Li5Pt2P2 in R-3m by r2SCAN => theoretical density 6.51 g/cm^3, energy relative to competing phases 18 meV atom⁻¹, cohesive energy (E_coh) 3.67 eV atom⁻¹, electronic DOS g(EF) 0.13 per eV per atom
ZrHCl in R-3m, rhombohedral by PBE => theoretical density 4.15 g/cm^3, energy relative to competing phases 44 meV atom⁻¹, cohesive energy (E_coh) 4.40 eV atom⁻¹, electronic DOS g(EF) 0.32 per eV per atom
K2TlPb in I-42m, tetragonal by r2SCAN+rVV10 => theoretical density 5.43 g/cm^3, energy relative to competing phases 202 meV atom⁻¹, cohesive energy (E_coh) 1.88 eV atom⁻¹, electronic DOS g(EF) 0.57 per eV per atom
LaPd2Ge2 in I4/mmm, tetragonal by r2SCAN => theoretical density 8.47 g/cm^3, energy relative to competing phases -27 meV atom⁻¹, cohesive energy (E_coh) 4.86 eV atom⁻¹, electronic DOS g(EF) 0.51 per eV per atom
TiGa2 in Cmmm by r2SCAN => theoretical density 6.72 g/cm^3, energy relative to competing phases -22 meV atom⁻¹, cohesive energy (E_coh) 3.93 eV atom⁻¹, electronic DOS g(EF) 0.35 per eV per atom
Th3IrAl3Si2 in P-62m, hexagonal by r2SCAN => theoretical density 8.96 g/cm^3, cohesive energy (E_coh) 5.75 eV atom⁻¹, electronic DOS g(EF) 0.528 per eV per atom
AgTe2 in Pa-3, cubic by r2SCAN => theoretical density 6.98 g/cm^3, cohesive energy (E_coh) 2.51 eV atom⁻¹, electronic DOS g(EF) 0.588 per eV per atom
SrCu4Sb2 in R-3m, rhombohedral by r2SCAN => theoretical density 7.16 g/cm^3, energy relative to competing phases 64 meV atom⁻¹, cohesive energy (E_coh) 3.50 eV atom⁻¹, electronic DOS g(EF) 0.28 per eV per atom
MgPdCuGe in F-43m by r2SCAN => theoretical density 7.57 g/cm^3, cohesive energy (E_coh) 3.69 eV atom⁻¹, electronic DOS g(EF) 0.271 per eV per atom
HfSiSe (hafnium silicon selenide) in P4/nmm, tetragonal by PBEsol => theoretical density 8.97 g/cm^3, electronic DOS g(EF) 0.14 per eV per atom; vs experiment: density = 8.65 g/cm³ (tetragonal, X-ray density)
NaPtB in P-6m2 by PBEsol => theoretical density 7.58 g/cm^3, electronic DOS g(EF) 0.30 per eV per atom
Cu2SiTe3 in Imm2, orthorhombic by r2SCAN => theoretical density 5.72 g/cm^3, energy relative to competing phases 21 meV atom⁻¹, cohesive energy (E_coh) 3.32 eV atom⁻¹, electronic DOS g(EF) 0.12 per eV per atom; vs experiment: Cu2SiTe3 (cubic or tetragonal): density = 5.47 g/cm³ (300 K)
Mn2Fe2N in P4/mmm by r2SCAN => theoretical density 6.67 g/cm^3, energy relative to competing phases 106 meV atom⁻¹, cohesive energy (E_coh) 4.31 eV atom⁻¹, electronic DOS g(EF) 0.41 per eV per atom
RbIn4 in I4/mmm, tetragonal by r2SCAN => theoretical density 5.84 g/cm^3, energy relative to competing phases -30 meV atom⁻¹, cohesive energy (E_coh) 2.31 eV atom⁻¹, electronic DOS g(EF) 0.28 per eV per atom
KNaRhH5 in Pmm2 by r2SCAN => theoretical density 2.67 g/cm^3, energy relative to competing phases 52 meV atom⁻¹, cohesive energy (E_coh) 2.71 eV atom⁻¹
CaRhIn in Pnma, orthorhombic by r2SCAN => theoretical density 6.54 g/cm^3, cohesive energy (E_coh) 3.92 eV atom⁻¹, electronic DOS g(EF) 0.51 per eV per atom
Y3Ge3H2 in Cmcm by r2SCAN+rVV10 => theoretical density 5.88 g/cm^3, energy relative to competing phases 14 meV atom⁻¹, cohesive energy (E_coh) 4.61 eV atom⁻¹, electronic DOS g(EF) 0.31 per eV per atom
NeIn in P-3m1, trigonal by rev-vdW-DF2 => theoretical density 4.10 g/cm^3, electronic DOS g(EF) 0.27 per eV per atom
HgPdCl6 in P-31c by r2SCAN+rVV10 => theoretical density 4.69 g/cm^3, energy relative to competing phases -7 meV atom⁻¹, cohesive energy (E_coh) 2.27 eV atom⁻¹
CaPtN in Pmmm, orthorhombic by r2SCAN+rVV10 => theoretical density 8.32 g/cm^3, energy relative to competing phases 18 meV atom⁻¹, cohesive energy (E_coh) 5.22 eV atom⁻¹, electronic DOS g(EF) 0.30 per eV per atom
Nb2CuBe2 in P4/mbm, tetragonal by r2SCAN => theoretical density 6.91 g/cm^3, cohesive energy (E_coh) 4.98 eV atom⁻¹, electronic DOS g(EF) 0.479 per eV per atom
Pb5Po3Se2 in R-3m, rhombohedral by r2SCAN+rVV10 => theoretical density 9.13 g/cm^3, energy relative to competing phases 18 meV atom⁻¹, cohesive energy (E_coh) 3.28 eV atom⁻¹
Ba2Al2WO8 in P4bm, tetragonal by r2SCAN => theoretical density 5.27 g/cm^3, energy relative to competing phases 103 meV atom⁻¹, cohesive energy (E_coh) 6.24 eV atom⁻¹
HfTiSn in P63/mmc, hexagonal by r2SCAN => theoretical density 9.50 g/cm^3, energy relative to competing phases 156 meV atom⁻¹, cohesive energy (E_coh) 5.05 eV atom⁻¹, electronic DOS g(EF) 0.19 per eV per atom
Tl2Cu2HfS4 in C2/m, monoclinic by r2SCAN => theoretical density 7.37 g/cm^3, energy relative to competing phases 5 meV atom⁻¹, cohesive energy (E_coh) 4.24 eV atom⁻¹
TiPtSb in F-43m, cubic by r2SCAN => theoretical density 9.98 g/cm^3, cohesive energy (E_coh) 5.02 eV atom⁻¹
half-Heusler HfCoSb by r2SCAN => theoretical density 10.89 g/cm^3, energy relative to competing phases -258 meV atom⁻¹, cohesive energy (E_coh) 5.24 eV atom⁻¹
Ba2PdRhN2 in Pmmm, orthorhombic by r2SCAN => theoretical density 6.81 g/cm^3, energy relative to competing phases 57 meV atom⁻¹, cohesive energy (E_coh) 4.43 eV atom⁻¹, electronic DOS g(EF) 0.40 per eV per atom
KInO2 in R-3m, rhombohedral by r2SCAN => theoretical density 5.33 g/cm^3, energy relative to competing phases -117 meV atom⁻¹, cohesive energy (E_coh) 4.05 eV atom⁻¹
Li3PdH3 in P4/nmm, tetragonal by r2SCAN => theoretical density 3.29 g/cm^3, energy relative to competing phases 7 meV atom⁻¹, cohesive energy (E_coh) 2.72 eV atom⁻¹, electronic DOS g(EF) 0.05 per eV per atom
Zr4N5 in C2/m by r2SCAN+rVV10 => theoretical density 6.11 g/cm^3, energy relative to competing phases 3 meV atom⁻¹, cohesive energy (E_coh) 7.23 eV atom⁻¹, electronic DOS g(EF) 0.22 per eV per atom
La2YbNi2 in Cmmm, orthorhombic by r2SCAN => theoretical density 7.41 g/cm^3, energy relative to competing phases 14 meV atom⁻¹, cohesive energy (E_coh) 4.06 eV atom⁻¹, electronic DOS g(EF) 0.89 per eV per atom